First-principles data

S3SnSr in Pm-3m by r²SCAN → crystal density 4.008 g/cm^3, nearest-neighbor distance averaged over all atoms 2.709 Å, length of lattice vector a 5.004 Å, ⟨d_NN⟩ (Sn site, 6-fold coordination) 2.502 Å
C3NbTa3W2 in P3m1, P3m1 order with 0% unlike pairs by DFT-LDA → density of electronic states g(E) within roughly 0.4 eV on either side of the Fermi level 0.377 states/eV per atom